Simulation summary

crystal; space group; system; theory; remark; smallest-magnitude principal component of the indium-115 hyperfine interaction [MHz]; A(¹¹⁵In) principal value (second largest in magnitude) [MHz]; A(¹¹⁵In) principal value (largest in magnitude) [MHz]
bixbyite indium oxide; -; Zn_In–v_In pair, charge -1, spin 1/2, on the In site with 6 O at a mean 2.18 Å and the In site with 6 O at a mean 2.19 Å, about C1 symmetry, nucleus: In with 5 O at 2.09 to 2.20 Å, 3.36 Å from the atom with the most spin; HSE06; the isotropic part lacks core polarization; -27.4; -31.6; -32.7
IGZO (InGaZnO₄); P2/m; v_Ga, Ga and Zn ordered in rows, charge 0, spin 1/2, about C1 symmetry, nucleus: In with 6 O at 2.15 to 2.22 Å, 3.88 Å from the atom with the most spin; HSE06; "the state is in doubt; the isotropic part lacks core polarization"; -2.87; -3.76; -3.87